formula & system & theory & remark & highest temperature of the ALD window (scanned from 50 to 400 °C) [°C] \\
\hline
ruthenium thermal ALD on Ru(0001), metal precursor dicarbonyl(cyclopentadienyl)(ethyl)ruthenium(II), co-reactant HCOOH & doses: 10 Pa for 2 s then 100 Pa for 10 s, with 5 s purges & a mean-field microkinetic model on optB88-vdW//rev-vdW-DF2 (worse than guessing on published processes) & this model missed its lab check; the model has no sink for the precursor's carbon, so any that stays limits growth; no sign that the precursor is stable & 400 \\